With HSE12, we obtain for a (100)-oriented surface of Mn₄Co₃Ni (space group I4/mmm) (4.0 Å film) (remark: doubtful) a degree of spin polarisation around EF of 32.90 %.
With r²SCAN, we obtain for Ca2IrRhZn4 (space group Amm2) a ΔHf of -0.41 eV atom⁻¹.
Calculations on a neutral vacancy on the niobium sublattice in barium metaniobate (BaNb₂O₆) (space group C2/m) (27-atom cell) with r²SCAN yield a net μ_spin per cell of 3 μ_B and a largest local magnetic moment (spin contribution) of 0.667 μ_B.
Calculations on a tellurium-on-bromine substitution in a sheet of rhodium(III) bromide (RhBr₃) (1 in 24) with HSE06 (remark: doubtful) yield a VBM depth below vacuum of 7.00 eV.
With GGA-PBEsol, we obtain for a (101̄0)-oriented surface of CaPtAl (space group P6̄2m) (11.8 Å film) a surface formation energy of 1.12 J/m2.
With r²SCAN, we obtain for a neutral vacancy on the ruthenium sublattice in Zr₂RuPd (space group P4/mmm) (32-atom cell) a density of states within about 0.4 eV of the Fermi energy of 0.816 states/eV per atom.
Calculations on the (001) surface of CoGaGe (space group P4/nmm) (10.9 Å film) with GGA-PBEsol yield a net magnetic moment μ of 0.16 μB/atom.
Calculations on Au₄Ag₅InSn₂ (space group P3m1) with r²SCAN yield an a of 3.071 Å and a unit-cell edge length c of 28.37 Å.